[DFT (r2SCAN)] non-crystalline In0.54Sn0.37Ga0.09O1.685 (remark: a learned potential made the glass): DC dielectric constant = 15.932
[DFT (r2SCAN)] non-crystalline Si0.51B0.32Ge0.17O1.84 (remark: a learned potential made the glass): DC dielectric constant = 3.951
[r2SCAN+rVV10] amorphous Ge11Se66Te23 (remark: a learned potential made the glass): relative permittivity εr (static) = 16.9
[DFT (r2SCAN)] amorphous Sn62In38 oxide (remark: a learned potential made the glass): DC dielectric constant = 16.720
[DFT (r2SCAN)] non-crystalline As19Ge31Se50 (remark: a learned potential made the glass): DC dielectric constant = 12.986
[DFT (r2SCAN)] amorphous Si67H33 at 1.901 g/cm³ (remark: a learned potential made the glass): DC dielectric constant = 10.603
[DFT (r2SCAN)] amorphous Al51La36Zn13 oxide (remark: a learned potential made the glass): DC dielectric constant = 15.894
[DFT (r2SCAN)] a-SiO2-Al2O3-GeO2-Y2O3 (15.2 mol% GeO2, 9.9 mol% Al2O3 and 7 mol% Y2O3, balance SiO2) (remark: a learned potential made the glass): DC dielectric constant = 5.846
[DFT (r2SCAN)] amorphous Si51B27Ba22 oxide (remark: a learned potential made the glass): DC dielectric constant = 6.394
[DFT (r2SCAN)] non-crystalline Hf0.59Ti0.23Zr0.1Al0.08O1.96 (remark: a learned potential made the glass): DC dielectric constant = 21.083
[DFT (r2SCAN)] non-crystalline Si0.87Zr0.13O2 (remark: a learned potential made the glass): DC dielectric constant = 4.670
[DFT (r2SCAN)] non-crystalline Zr0.54La0.25Si0.21O1.875 (remark: a learned potential made the glass): DC dielectric constant = 19.409
[DFT (r2SCAN)] non-crystalline Al0.63Zr0.37O1.685 (remark: a learned potential made the glass): DC dielectric constant = 14.033
[DFT (r2SCAN)] non-crystalline Al0.67Si0.26B0.07OxNy (N/(N+O) = 0.48) (remark: a learned potential made the glass): DC dielectric constant = 8.798
[DFT (r2SCAN)] amorphous In41Zn31Ga28 oxide (remark: a learned potential made the glass): DC dielectric constant = 14.537
[r2SCAN+rVV10] amorphous Ge16Te63Se21 (remark: a learned potential made the glass): relative permittivity εr (static) = 28.6
[DFT (r2SCAN)] amorphous Al72Ti19Mg9 oxide (remark: a learned potential made the glass): DC dielectric constant = 12.306
[DFT (r2SCAN)] non-crystalline Si0.51B0.25Zn0.24O1.635 (remark: a learned potential made the glass): DC dielectric constant = 5.234
[DFT (r2SCAN)] non-crystalline Si0.71Al0.29OxNy (N/(N+O) = 0.05) (remark: a learned potential made the glass): DC dielectric constant = 4.957
[DFT (r2SCAN)] non-crystalline Si0.5Sr0.4Ca0.1OxNy (N/(N+O) = 0.35) (remark: a learned potential made the glass): DC dielectric constant = 11.502
[DFT (r2SCAN)] non-crystalline Si0.61B0.39OxNy (N/(N+O) = 0.32) (remark: a learned potential made the glass): DC dielectric constant = 4.572
[DFT (r2SCAN)] non-crystalline Zn0.61In0.39O1.195 (remark: a learned potential made the glass): DC dielectric constant = 14.534
[DFT (r2SCAN)] amorphous Si56Al17Ge16Zr11 oxide (remark: a learned potential made the glass): DC dielectric constant = 6.492
[DFT (r2SCAN)] non-crystalline Ti0.78Ba0.22O1.78 (remark: a learned potential made the glass): DC dielectric constant = 23.041
[DFT (r2SCAN)] non-crystalline Zr0.61Sr0.39OxNy (N/(N+O) = 0.48) (remark: a learned potential made the glass): DC dielectric constant = 19.829
[DFT (r2SCAN)] non-crystalline Al0.75Zr0.25O1.625 (remark: a learned potential made the glass): DC dielectric constant = 12.232
[DFT (r2SCAN)] amorphous Al66Li34 oxide (remark: a learned potential made the glass): DC dielectric constant = 8.065
[DFT (r2SCAN)] non-crystalline Si0.91Mg0.09OxNy (N/(N+O) = 0.14) (remark: a learned potential made the glass): DC dielectric constant = 4.725
[DFT (r2SCAN)] non-crystalline Ta0.53La0.47O2.03 (remark: a learned potential made the glass): DC dielectric constant = 21.526
[DFT (r2SCAN)] non-crystalline As18S82 (remark: a learned potential made the glass): DC dielectric constant = 6.100
[DFT (r2SCAN)] non-crystalline Si0.63La0.24Ca0.13O1.75 (remark: a learned potential made the glass): DC dielectric constant = 9.109
[DFT (r2SCAN)] non-crystalline Zn0.47Sn0.37Ga0.16O1.45 (remark: a learned potential made the glass): DC dielectric constant = 14.208